Computed values

When the (100) surface of BiF3 (space group Pnma) (13.0 Å film) is calculated with r2SCAN+D4, the calculated electronic band gap is 4.90 eV.
When AgAl3 (space group No. 59) is calculated with HSE06 hybrid DFT, the calculated electronic band gap is 0.00 eV.
We ran DFT (PBEsol) on Ge substituting for Al in Sc2Cu4Ga3Al (space group P-4m2) (1 in 4) and found that its electronic DOS in a window of about ±0.4 eV centered on the Fermi energy is 0.500 states/eV per atom.
When Ga substituting for Ge (5-fold site) in Ca2Ir4ZnGe3 (space group C222) (1 in 9) is calculated with r2SCAN meta-GGA, the unit-cell edge length a is 5.921 Å, the lattice parameter b is 5.923 Å, the unit cell dimension c is 10.19 Å, the avg. dopant–NN distance (5 neighbors) is 2.493 Å and the volumetric strain based on volume per atom is 0.203 %.
When a neutral uranium monovacancy in URuB4 (space group No. 65) (24-site supercell, all Δμ = 0 relative to the elemental phases) is calculated with BEEF-vdW (remark: doubtful: it includes the strain energy of another functional's geometry), the energy of formation is 4.15 eV.
We ran HSE06 hybrid DFT on the (110) surface of InGaSb2 (space group Pmc21) (15.4 Å film) and found that its calculated min. direct gap is 1.021 eV. In the lab, bulk Ga0.5In0.5Sb (alloy, F-43m) shows a band gap of 0.34 eV.
We ran HISS+SOC on the (11-20) surface of HfZrB4 (space group P6/mmm) (4.7 Å film) and found that its calculated electronic band gap is 0.00 eV.
When AuCuAg2 (space group No. 123) is calculated with EAM (force field) (remark: doubtful: the cell and its end members may not have kept one structure), the mixing energy relative to AuCu3 and AuAg3 in the Pm-3m structure is 20.81 meV atom⁻¹.
We ran r2SCAN meta-GGA on cadmium replacing indium in Sc2InN3 (space group No. 47) (substitution level 1/4) and found that its unit-cell edge length a is 3.226 Å, its lattice parameter b is 4.565 Å, its unit cell dimension c is 9.658 Å, its avg. dopant–NN distance (6 neighbors) is 2.354 Å and its volumetric strain based on volume per atom is 0.325 %.
When a KGeVCl6(11-20) slab (space group No. 149) (slab thickness = 13.0 Å) is calculated with HSE06 hybrid DFT, the electron affinity (EA) is 4.60 eV.
We ran r2SCAN meta-GGA on iron replacing zinc in Sc4ZnN3 (space group No. 194) (16.7% Fe substitution) and found that its unit-cell edge length a is 3.187 Å, its unit cell dimension c is 24.62 Å, its avg. dopant–NN distance (12 neighbors) is 3.075 Å and its volumetric strain based on volume per atom is -0.383 %.
When a Pd3In(0001) slab (space group No. 194) (slab thickness = 20.4 Å) is calculated with r2SCAN meta-GGA, the surface energy σ is 1.31 J/m^2.
We ran HSE06 hybrid DFT on LaAgF4 (space group No. 123) and found that its E_f is -3.25 eV/atom.
We ran HSE06 hybrid DFT on Sr2Ni6Sn (space group No. 12) and found that its electronic DOS in a window of about ±0.4 eV centered on the Fermi energy is 0.409 states/eV per atom.
We ran HSE06 hybrid DFT on a Nb7Rh6(10-11) slab (space group No. 166) (slab thickness = 13.3 Å) (remark: doubtful: it includes the strain energy of another functional's geometry) and found that its surface energy σ is 2.68 J/m^2.
When aluminum replacing copper (site 2 of 2) in CuTa2O6 (copper(II) tantalate) (space group No. 71) (substitution level 1/4) is calculated with MACE-MPA-0 (machine-learned potential), the energy of substitution is -4.74 eV.
When MoRuRhCo (space group No. 6) is calculated with r2SCAN meta-GGA, the electronic DOS in a window of about ±0.4 eV centered on the Fermi energy is 0.741 states/eV per atom.
When cadmium replacing zinc in Ir3Zn (space group No. 139) (substitution level 1/8) is calculated with HSE06 hybrid DFT, the electronic DOS in a window of about ±0.4 eV centered on the Fermi energy is 0.433 states/eV per atom.
We ran rVV10 on manganese replacing bismuth (site 2 of 3) in Bi2Te (space group No. 164) (substitution level 1/24) (remark: doubtful) and found that its energy of substitution is 0.64 eV.
We ran HSE06 hybrid DFT on Mn substituting for Ge in D019 Fe3Ge (space group P63/mmc) (1 in 6) and found that its electronic DOS in a window of about ±0.4 eV centered on the Fermi energy is 0.342 states/eV per atom, its spin polarisation of the electronic states near the Fermi level is -35.84 %, its total spin magnetic moment of the cell is 57.88 μ_B and its largest on-site spin moment is 4.020 μ_B.
When Ta2Nb4VN7 (space group No. 187) is calculated with DFT (PBEsol), the C33 is 825.9 GPa, the C44 is 236.0 GPa and the VRH Poisson's ratio is 0.221.
We ran r2SCAN meta-GGA on selenium replacing phosphorus (site 4 of 6) in GaAl2P3 (space group No. 6) (substitution level 1/12) and found that its energy of substitution is 0.79 eV.
When a Hf3Zr3AuSb2(10-10) slab (space group No. 189) (slab thickness = 20.0 Å) is calculated with r2SCAN meta-GGA, the electronic DOS in a window of about ±0.2 eV centered on the Fermi energy is 0.820 states/eV per atom.
We ran vdW-DF3-opt1 on a TaMo2(110) slab (space group No. 123) (slab thickness = 4.5 Å) and found that its electronic DOS in a window of about ±0.2 eV centered on the Fermi energy is 1.222 states/eV per atom.
When a neutral Zr vacancy (site 2 of 3) in Zr8CO3 (space group C2/m) (36-atom cell) is calculated with r2SCAN meta-GGA, the average outward breathing displacement of the defect's nearest neighbours is 0.136 Å and the maximum host-atom displacement is 0.153 Å.
We ran r2SCAN+SOC on an Au2Sb(11-20) slab (space group No. 194) (slab thickness = 6.2 Å) (remark: doubtful: it includes the strain energy of another functional's geometry) and found that its surface energy σ is 0.77 J/m^2.
When palladium replacing nickel (4-fold site) in Ca2CoNi3As4 (space group No. 21) (substitution level 1/9) is calculated with DFT (PBEsol), the energy of substitution is -0.24 eV.
When Sn substituting for Sb (site 2 of 2) in Y6As2Sb3Bi (space group P-1) (1 in 12) is calculated with r2SCAN meta-GGA, the electronic DOS in a window of about ±0.4 eV centered on the Fermi energy is 0.168 states/eV per atom.
When As substituting for Sb (4-fold site) in Y2Ni4GeSb3 (space group P-4m2) (1 in 12) is calculated with r2SCAN meta-GGA, the electronic DOS in a window of about ±0.4 eV centered on the Fermi energy is 0.457 states/eV per atom.
We ran HSE06 hybrid DFT on a LaRhGe2(001) slab (space group No. 63) (slab thickness = 8.7 Å) and found that its calculated electronic band gap is 0.00 eV.
We ran DFT (PBEsol) on Ba8ZnGa2 (space group No. 12) and found that its shortest nearest-neighbor distance is 3.287 Å.
We ran r2SCAN meta-GGA on molybdenum replacing manganese in MnFeAs (space group No. 216) (substitution level 1/8) (remark: doubtful) and found that its unit-cell edge length a is 5.579 Å, its avg. dopant–NN distance (4 neighbors) is 2.396 Å and its volumetric strain based on volume per atom is -0.458 %.